First-principles data

| Crystal | Case | Method | Remark | Result |
|---|---|---|---|---|
| an adlayer of CH3 on Co/Si-terminated CoSi(100) | 1.17 nm² cell | rev-vdW-DF2 | not checked against measurements | E_ads per adsorbate at 0.9 nm⁻² (average, negative = bound) -2.30 eV; E_ads per adsorbate at 3.4 nm⁻² (average, negative = bound) -2.27 eV; E_ads per adsorbate at 5.1 nm⁻² (average, negative = bound) -2.25 eV; E_ads per adsorbate at 6.8 nm⁻² (average, negative = bound) -2.13 eV; E_ads per adsorbate at 8.5 nm⁻² (average, negative = bound) -2.00 eV; E_ads per adsorbate at 10.2 nm⁻² (average, negative = bound) -1.78 eV |
| an adlayer of chd on Ru/Si-terminated CsCl-type RuSi(110) | 1.7 nm² cell, chd: 1,3-cyclohexadiene | rev-vdW-DF2 | not checked against measurements; a forced packing, past saturation | E_ads per adsorbate at 2.9 nm⁻² (average, negative = bound) -0.80 eV |
| CH₃-covered Si-terminated Mo₅Si₃(110) | slab area 1.01 × 10⁻¹⁴ cm² per cell | r2SCAN+rVV10//rev-vdW-DF2 | not checked against measurements; the surface itself rearranges; at best metastable in rev-vdW-DF2; a forced packing, past saturation | E_ads per adsorbate at 13.9 nm⁻² (average, negative = bound) -1.03 eV |
| an adlayer of CO on Rh(211) | 1.07 nm² cell | r2SCAN+rVV10//rev-vdW-DF2 | at best metastable in rev-vdW-DF2; a forced packing, past saturation; may be far too high, as forms that rebuild the surface were set aside; the slab's lower magnetic state isn't used | E_ads per adsorbate at 17.8 nm⁻² (average, negative = bound) -1.19 eV |
| CH₃ overlayer on Ru(101̄5) | slab area 1.35 × 10⁻¹⁴ cm² per cell | RPBE//rev-vdW-DF2 | - | E_ads per adsorbate at 0.7 nm⁻² (average, negative = bound) -2.11 eV; E_ads per adsorbate at 3.0 nm⁻² (average, negative = bound) -2.00 eV; E_ads per adsorbate at 4.4 nm⁻² (average, negative = bound) -1.80 eV; E_ads per adsorbate at 5.9 nm⁻² (average, negative = bound) -1.71 eV; E_ads per adsorbate at 7.4 nm⁻² (average, negative = bound) -1.61 eV; E_ads per adsorbate at 8.9 nm⁻² (average, negative = bound) -1.46 eV |
| CH₃/CoAl(110), Al/Co-terminated surface | slab area 0.91 × 10⁻¹⁴ cm² per cell | RPBE//rev-vdW-DF2 | not checked against measurements | E_ads per adsorbate at 9.9 nm⁻² (average, negative = bound) -1.05 eV; E_ads per adsorbate at 11.0 nm⁻² (average, negative = bound) -0.85 eV |
| NH₃ overlayer on Ir(111) | slab area 1.03 × 10⁻¹⁴ cm² per cell | rev-vdW-DF2 | at best metastable in rev-vdW-DF2 | E_ads per adsorbate at 6.8 nm⁻² (average, negative = bound) -0.68 eV |
| N(CH₃)₃ overlayer on Pt(111) | slab area 1.29 × 10⁻¹⁴ cm² per cell | RPBE//rev-vdW-DF2 | - | E_ads per adsorbate at 0.8 nm⁻² (average, negative = bound) -0.16 eV; E_ads per adsorbate at 1.6 nm⁻² (average, negative = bound) 0.00 eV; E_ads per adsorbate at 2.3 nm⁻² (average, negative = bound) 0.14 eV; E_ads per adsorbate at 3.1 nm⁻² (average, negative = bound) 0.40 eV |
| CO/CoSi₂(110), Co/Si-terminated surface | slab area 1.21 × 10⁻¹⁴ cm² per cell | r2SCAN+rVV10//rev-vdW-DF2 | not checked against measurements | E_ads per adsorbate at 0.8 nm⁻² (average, negative = bound) -1.85 eV; E_ads per adsorbate at 3.3 nm⁻² (average, negative = bound) -1.91 eV; E_ads per adsorbate at 4.9 nm⁻² (average, negative = bound) -1.95 eV; E_ads per adsorbate at 5.8 nm⁻² (average, negative = bound) -1.83 eV; E_ads per adsorbate at 6.6 nm⁻² (average, negative = bound) -1.74 eV; E_ads per adsorbate at 8.2 nm⁻² (average, negative = bound) -1.61 eV |
| CO-covered Si-terminated NiSi₂(111) | slab area 1.15 × 10⁻¹⁴ cm² per cell | optB88-vdW//rev-vdW-DF2 | not checked against measurements; at best metastable in rev-vdW-DF2 | E_ads per adsorbate at 7.8 nm⁻² (average, negative = bound) -0.32 eV; E_ads per adsorbate at 9.5 nm⁻² (average, negative = bound) -0.34 eV |
| adlayer of vtms on Cu(111) | 0.9 nm² cell, vtms: vinyltrimethylsilane, SiC5H12 | rev-vdW-DF2 | not checked against measurements | E_ads per adsorbate at 1.1 nm⁻² (average, negative = bound) -0.59 eV; E_ads per adsorbate at 2.2 nm⁻² (average, negative = bound) -0.61 eV |
| CO adsorbate layer on the Si termination of TiSi(210) (axis convention b < c < a) | slab area 0.97 × 10⁻¹⁴ cm² per cell | RPBE//rev-vdW-DF2 | not checked against measurements | E_ads per adsorbate at 10.3 nm⁻² (average, negative = bound) -0.61 eV; E_ads per adsorbate at 13.3 nm⁻² (average, negative = bound) -0.30 eV |
| layer of adsorbed CH₃ on the Al-terminated γ-TiAl(110) slab | slab area 1.37 × 10⁻¹⁴ cm² per cell | RPBE//rev-vdW-DF2 | not checked against measurements; the surface itself rearranges | E_ads per adsorbate at 2.9 nm⁻² (average, negative = bound) -1.49 eV; E_ads per adsorbate at 5.8 nm⁻² (average, negative = bound) -1.55 eV; E_ads per adsorbate at 7.3 nm⁻² (average, negative = bound) -1.48 eV; E_ads per adsorbate at 10.2 nm⁻² (average, negative = bound) -1.33 eV |
| NH₃(ads) layer on ScSi(010) (Sc/Si-term., c < a < b) | slab area 1.16 × 10⁻¹⁴ cm² per cell | RPBE//rev-vdW-DF2 | not checked against measurements | E_ads per adsorbate at 0.9 nm⁻² (average, negative = bound) -0.64 eV; E_ads per adsorbate at 3.4 nm⁻² (average, negative = bound) -0.61 eV |
| an adlayer of AlCl on Al-terminated Al3Ta(110) | 1.4 nm² cell | optB88-vdW//rev-vdW-DF2 | not checked against measurements; lies above a mixture of thinner and denser layers in rev-vdW-DF2 | E_ads per adsorbate at 2.9 nm⁻² (average, negative = bound) -1.76 eV |
| CH₃-covered Al-terminated Al₃Ti(110) | slab area 1.4 × 10⁻¹⁴ cm² per cell | r2SCAN+rVV10//rev-vdW-DF2 | not checked against measurements; at best metastable in rev-vdW-DF2 | E_ads per adsorbate at 7.1 nm⁻² (average, negative = bound) -1.76 eV; E_ads per adsorbate at 8.6 nm⁻² (average, negative = bound) -1.70 eV; E_ads per adsorbate at 10.0 nm⁻² (average, negative = bound) -1.60 eV |